DFT results

Calculations on the (1 1 0) facet of NbPd2 [I4/mmm] (thickness t = 4.7 Å) with LDA (VWN) (remark: doubtful: it includes the strain energy of another functional's geometry) yield an E_surf of 2.03 J/m^2. Calculations on the (11-20) facet of HfTiNbN3 [P3m1] (thickness t = 7.7 Å) with DFT-PBEsol yield an E_surf of 2.80 J/m^2. Calculations on the (11-20) facet of Ti3VCN3 [R3m] (thickness t = 5.9 Å) with r²SCAN+D3(BJ) (remark: doubtful: it includes the strain energy of another functional's geometry) yield an E_surf of 3.50 J/m^2. With PET-OMAD-S (machine-learned potential), we obtain for the (11-20) surface of LiAgC2 [P-6m2] (3.8 Å film) an E_surf of 0.23 J/m^2. Calculations on the (11-20) facet of Hf3TiBi2P2 [P3m1] (thickness t = 3.8 Å) with GAM (remark: doubtful: it includes the strain energy of another functional's geometry) yield an E_surf of 0.80 J/m^2. Calculations on the (11-20) facet of FeCo2Ni2 [R3m] (thickness t = 6.1 Å) with DFT-PBEsol yield an E_surf of 2.75 J/m^2. With PET-MAD-S 1.6 (machine-learned potential), we obtain for the (1 1 0) facet of Y2PdAg [P4/mmm] (thickness t = 5.0 Å) an E_surf of 1.01 J/m^2. With DFT-HSE06, we obtain for the (110) surface of FeBiO4 [I41md] (9.7 Å film) (remark: doubtful: it includes the strain energy of another functional's geometry) an E_surf of 0.70 J/m^2. With DFT-HSE06, we obtain for the (1 0 0) facet of BaAgSi [Immm] (thickness t = 6.7 Å) (remark: doubtful: it includes the strain energy of another functional's geometry) an E_surf of 0.70 J/m^2. With HISS+SOC, we obtain for the (1 1 0) facet of ScTiIrNi [F-43m] (thickness t = 10.9 Å) (remark: doubtful: it includes the strain energy of another functional's geometry) an E_surf of 1.62 J/m^2. With PET-OMat-S (machine-learned potential), we obtain for the (0 0 1) facet of AgAl [Fd-3m] (thickness t = 6.0 Å) an E_surf of 0.92 J/m^2. Calculations on the (0 0 1) facet of α-cristobalite SiO2 [P41212] (thickness t = 7.0 Å) with SCAN (remark: doubtful: it includes the strain energy of another functional's geometry) yield an E_surf of 2.18 J/m^2. Experimentally, SiO2 (phase not stated) has a mean surface energy of 0.307 J/m² (silica). With BEEF-vdW, we obtain for the (0 1 0) facet of RuNi4 [Immm] (thickness t = 5.3 Å) (remark: doubtful: it includes the strain energy of another functional's geometry) an E_surf of 2.32 J/m^2. Calculations on the (001) surface of Mg5In2Sn2 [C2/m] (18.5 Å film) with r²SCAN+SOC (remark: doubtful: it includes the strain energy of another functional's geometry) yield an E_surf of 0.60 J/m^2. With SevenNet-0 (machine-learned potential), we obtain for the (0 0 1) facet of SrCuInS3 [P21/m] (thickness t = 8.1 Å) an E_surf of 0.32 J/m^2. With r²SCAN+SOC, we obtain for the (1 0 0) facet of Pd4AuSn [C2/m] (thickness t = 16.7 Å) (remark: doubtful: it includes the strain energy of another functional's geometry) an E_surf of 1.49 J/m^2. With DFT-PBEsol, we obtain for the (1 0 0) facet of BaMgAu2Ga [I-4m2] (thickness t = 4.4 Å) an E_surf of 0.80 J/m^2. With SevenNet-l3i5 (machine-learned potential), we obtain for the (1 0 0) facet of CrIr [Cmmm] (thickness t = 11.4 Å) an E_surf of 3.01 J/m^2. Calculations on the (100) surface of CdHg2Zn2Te5 [I-4m2] (8.9 Å film) with DFT-r2SCAN yield an E_surf of 0.22 J/m^2. Calculations on the (1 0 0) facet of In2Ga2S5Se [C2] (thickness t = 9.3 Å) with DFT-PBEsol (remark: doubtful: the cells may differ in a second way, such as a distortion that only some of them made, so their differences needn't come from the stated change) yield an E_surf of 0.13 J/m^2. With DFT-r2SCAN, we obtain for the (11-20) facet of WMoAl2N4 [P3m1] (thickness t = 4.5 Å) an E_surf of 1.80 J/m^2. Calculations on the (0 0 1) facet of ScIrGa2 [P21/m] (thickness t = 4.8 Å) with WC (remark: doubtful: it includes the strain energy of another functional's geometry) yield an E_surf of 1.39 J/m^2. Calculations on the (1 0 0) facet of Mg4RhNi [I422] (thickness t = 12.4 Å) with DFT-HSE06 (remark: doubtful: it includes the strain energy of another functional's geometry) yield an E_surf of 1.43 J/m^2. Calculations on the (0 1 0) facet of VTaO4 [P21/c] (thickness t = 4.7 Å) with DFT-PBEsol yield an E_surf of 1.19 J/m^2. Calculations on the (11-20) surface of CoAuAgSn2 [P3m1] (4.3 Å film) with DFT-HSE06 (remark: doubtful: it includes the strain energy of another functional's geometry) yield an E_surf of 0.31 J/m^2. Calculations on the (11-20) facet of HgInPSe [R3m] (thickness t = 8.4 Å) with PET-OMat-S (machine-learned potential) yield an E_surf of 0.31 J/m^2. Calculations on the (1 1 0) facet of Mg4Rh5Zn [P4/mmm] (thickness t = 4.3 Å) with DFT-PBEsol yield an E_surf of 1.65 J/m^2. Calculations on the (0 1 0) facet of In3NP2 [Imm2] (thickness t = 11.9 Å) with r²SCAN+D3(BJ)-ATM yield an E_surf of 0.85 J/m^2. With DFT-r2SCAN, we obtain for the (1 1 0) facet of SrWGaO5 [C2/c] (thickness t = 10.3 Å) an E_surf of 0.88 J/m^2. With MACE-MPA-0 (machine-learned potential), we obtain for the (100) surface of LaCo2SiP [I4mm] (3.9 Å film) an E_surf of 1.53 J/m^2. Calculations on the (0 0 1) facet of Rh4Co [C2/m] (thickness t = 5.6 Å) with DFT-PBEsol yield an E_surf of 2.75 J/m^2. Calculations on the (100) surface of BaLaSi2 [Cmcm] (11.4 Å film) with DFT-HSE06 (remark: doubtful: it includes the strain energy of another functional's geometry) yield an E_surf of 0.95 J/m^2.